First-principles data

At the ωB97M-V//ωB97X-D3(BJ) level, the gas-phase dissociative ionization e⁻ + Ta(NMe2)3 → Ta(NMe2)2⁺ + NMe2 + 2 e⁻ (remark: not checked against measurements; a ground state's spin is unsure; spin-contaminated) shows a minimum energy thermochemically required for the reaction at 0 K of 9.45 eV.
According to HSE06 on r2SCAN+rVV10 geometries, In/Nb co-substituted Pca2₁ ZrO₂ (In on 12.5% of cation sites, Nb on 12.5% of cation sites) (stress-free, single Zr₂₄In₄Nb₄O₆₄ special quasirandom structure, collective polarization reversal through the nonpolar tetragonal intermediate) has a calculated band-gap energy (at the transition state) of 4.71 eV.
At the r2SCAN+rVV10 level, a neutral C atom on As's site in clean (110)-oriented GaAs surface (1.35 nm² simulation cell) shows a Bader charge of the C atom (in the top atomic layer) of -1.22 e, a Bader charge of the C atom (in the second atomic layer) of -1.45 e, a Bader charge of the C atom (in the third atomic layer) of -1.43 e, a Bader charge of the C atom (in the fourth atomic layer) of -1.43 e and a Bader charge of the C atom (in the sixth atomic layer) of -1.43 e.
At the LC-ωPBE-D3(BJ)/SMD//B3LYP-D4 level, the aqueous reaction Si(OH)2(NH2)(NHSiH3) + H2O → SiH3(NH2) + Si(OH)3(NH2) (undissociated molecules at 1 mol/L in pure water, no explicit solvent) (remark: checked against only a few measurements) shows a reaction Gibbs energy Δ_rG at 25 °C of -34.6 kJ/mol.
At the HSE06 (partly with r2SCAN force constants) + T-matrix and Boltzmann transport level, ruthenium on a lattice site in diamond (carbon) (neutral charge state) (remark: the same calculation in r2SCAN missed its lab check; from a small supercell, whose images affect the defect strongly) shows a defect concentration giving Δκ_L/κ_L,0 = −10% at 300 K of 1.3e+18 cm⁻³ and a defect concentration giving Δκ_L/κ_L,0 = −50% at 300 K of 2.1e+19 cm⁻³.
According to B3LYP-D4/C-PCM with no outer waters, the dication [In(H₂PO₂)(H₂O)₅]²⁺ in water (octahedral, singlet, ligand bound by 1 O; ligand, in any protonation state: hypophosphite) has a distance between indium and the coordinating oxygen of the ligand of 2.105 angstrom, a distance from In to the nearest coordinated water oxygen of 2.196 angstrom and a longest In–OH2 bond length of 2.222 angstrom.
At the PBE0-D3(BJ) level, gaseous RuBr (remark: spin-orbit coupling is treated only roughly) shows a permanent dipole moment of 4.81 D, a highest occupied molecular orbital eigenvalue, ε_HOMO of -6.01 eV, a calculated HOMO-LUMO energy gap of 3.14 eV, a vibrational zero-point energy of 1.5 kJ/mol, a S⦵(298 K) of 262 J/(mol K) and an ω of the strongest IR band (harmonic) of 258 cm⁻¹.
At the r2SCAN + SOC level, Al₃Ni [Pnma] (remark: not checked against measurements) shows a ρ₀λ product along a (constant mean free path approximation) of 18.2 ×10⁻¹⁶ Ω m², a ρ₀λ product along b (constant mean free path approximation) of 12.6 ×10⁻¹⁶ Ω m², a product of bulk resistivity and electron mean free path for current along c, with constant mean free path of 16.1 ×10⁻¹⁶ Ω m² and a directionally averaged resistivity–mean free path product, constant-λ approximation of 15.3 ×10⁻¹⁶ Ω m².
At the ωB97M-V//ωB97X-D3(BJ) level, the gas-phase dissociation V(vinyl)Cl3 → VCl3 + C2H3 (remark: not checked against measurements; unsure, as CCSD(T) disagrees) shows a bond dissociation energy (BDE) at 0 K of 1.97 eV.
At the transition-state theory on rev-vdW-DF2//r2SCAN+rVV10 level, HfCl4 adsorbed on amorphous WO₃ with 4.1 OH/nm² (model of the native oxide on W) (1.46 nm² supercell, gas pressure 10 Pa) (remark: not checked against measurements; one patch of a glass that a learned potential made) shows a log10 of the equilibrium site occupancy (fraction of sites) by the intact molecule at 250 °C, neglecting reactions of -4.2.
At the TASK level, a Ga vacancy containing 3 extra H near the interface of an amorphous Al₂O₃ film on amorphous InGaZnO₄ (0.4 Å from interface 1 on the amorphous InGaZnO₄ side) (remark: one site in one model; a metastable level in HSE06; the same calculation in HSE06 missed its lab check) shows a defect level (+2/+1) above E_V of a-InGaZnO₄ of 0.08 eV.
At the B3LYP-D4/C-PCM with no outer waters level, the aqueous [NbF₆]⁻ ion (octahedral, S = 0) shows a Nb–F bond length of 1.915 angstrom.
At the r2SCAN + SOC level, In₉Ni₄Y₁₁ [Cmmm] (crystal structure from r2SCAN, cell edges c, a, b in order of increasing length) shows a specific Sharvin conductance, (001) plane of 0.391 ×10¹⁵ S/m², a specific Sharvin conductance, (100) plane of 0.185 ×10¹⁵ S/m², a specific Sharvin conductance, (010) plane of 0.151 ×10¹⁵ S/m², a specific Sharvin conductance, (110) plane of 0.180 ×10¹⁵ S/m², a specific Sharvin conductance, (101) plane of 0.385 ×10¹⁵ S/m² and a specific Sharvin conductance, (011) plane of 0.388 ×10¹⁵ S/m².
According to ωB97M-V//r2SCAN+rVV10, acetylacetone (enol) adsorbed on amorphous HfO₂ surface bearing 6.7 OH groups per nm² (1.19 nm² periodic slab model) (remark: not checked against measurements; one patch of a glass that a learned potential made) has an energy of molecular adsorption, with negative values meaning bound of -1.52 eV.
According to r2SCAN+rVV10 with HSE06 band edges, interstitial Cr in α-GeSe [Pnma] (with the pure elements as reservoirs) (remark: a lower state may be missing; not checked against measurements) has a defect formation energy at mid-gap of 1.10 eV and a most stable charge state with the Fermi level at midgap of 1 e.
At the harmonic transition-state theory on optB88-vdW//rev-vdW-DF2 level, CH₃CH₂OH* dissociation to CH₃CHOH* + H* at the (111) surface of iridium (remark: the same calculation in rev-vdW-DF2 missed its lab check on barriers) shows a decadic logarithm of the forward rate coefficient in s⁻¹ at 200 °C of 6.7, a decadic logarithm of the forward rate coefficient in s⁻¹ at 300 °C of 7.9, a decadic logarithm of the forward rate coefficient in s⁻¹ at 400 °C of 8.7, a base-10 logarithm of the per-site reverse rate constant in s⁻¹ at 300 °C and unit coverages of 6.3 and a log10 of the reactive sticking probability at 300 °C of -1.9.
At the r2SCAN ΔSCF on r2SCAN+rVV10 geometries level, a C atom (in C3H9Si; bonded to 3 H and Si; one of 2 alike) of reacted SiMe4 (split into C3H9Si (on Al and N) and CH3 (on Al)) on bare AlN (10-10) substrate (surface coverage 1.08 nm⁻²) (remark: its lab check passed, but had no case like this; other products may be lower) shows a C 1s binding energy (referenced to the vacuum level of the adsorbate-free surface, calibrated to one measured line) of 289.00 eV.
At the r2SCAN+rVV10 with HSE06 band edges level, Mg on Ge's site in cristobalite-like GeSe2 [I-42d] (with the pure elements as reservoirs) (remark: not checked against measurements) shows a defect formation energy at mid-gap of -0.74 eV and a most stable charge state with the Fermi level at midgap of -2 e.
At the DFT-PBEsol level, Ti on Cu's site at the 1/2⟨110⟩ edge dislocation in Cu [Fm-3m] (Burgers vector 1/2⟨110⟩, line along ⟨112⟩, glide plane (111), one defect per 8.7 Å of line) (remark: the same calculation in r2SCAN missed its lab check) shows a defect–dislocation binding energy, positive for attraction of 0.23 eV.
At the scalar-relativistic r2SCAN level, the Ti + Y system (two neutral atoms in free space) (spin-polarized (unrestricted), lowest state found) shows a number of unpaired electrons (n_α − n_β) at r = 1.2 Å of 3, a number of unpaired electrons (n_α − n_β) at r = 1.3 Å of 3, a number of unpaired electrons (n_α − n_β) at r = 1.4 Å of 3, a number of unpaired electrons (n_α − n_β) at r = 1.5 Å of 1, a number of unpaired electrons (n_α − n_β) at r = 1.6 Å of 1 and a number of unpaired electrons (n_α − n_β) at r = 1.8 Å of 1.
According to HSE06 ΔSCF on r2SCAN+rVV10 geometries, a Xe atom (bonded to Zn of the surface) of reacted XeF2 (split into Xe (on Zn) and 2 × F (on Ga)) on bare amorphous InGaZnO4 (coverage 0.86 per nm²) (remark: its lab check passed, but had no case like this; one small patch, and a learned potential made the glass; other products may be lower) has a Xe 3d5/2 binding energy (referenced to the vacuum level of the adsorbate-free surface, calibrated to one measured line) of 676.73 eV.
At the HSE06 on r2SCAN+rVV10 geometries level, a freestanding (-101)-oriented monoclinic ZrO₂ (P21/c) thin film with a thickness of 8 cation layers (biaxially strained by -3%, no adsorbates) (remark: not checked against measurements) shows a surface energy γ (mean of both faces, relative to the equally strained crystal) of 1.29 J/m², an energy difference ΔE relative to the undeformed monoclinic (P21/c) bulk crystal of 385.4 meV per cation, a ΔE_bulk of the parent crystal at the same strain vs. the strain-free m-phase (P21/c) of 50.1 meV per cation and a magnitude of the vacuum potential step across the slab of 0.00 eV.
At the r2SCAN-D4//ωB97X-D3(BJ) level, the gas-phase reaction MoOCl4 + SiH(OSiH3)3 → MoH(O)Cl3 + SiCl(OSiH3)3 (second reactant: a molecular model of a hydride; surface modeled: silica) (remark: not checked against measurements) shows a molar reaction enthalpy Δ_rH at T = 298 K of -40.1 kJ/mol.
At the HSE06-D3(BJ)//r2SCAN+rVV10 level, the etch reaction ZnO(s) + 2 HCl(g) + CO(g) → ZnCl2(CO)(g) + H2O(g) of bulk ZnO [P63mc] (remark: only r2SCAN+rVV10 has a lab check's verdict) shows an overall ΔE per removed atom of -0.20 eV.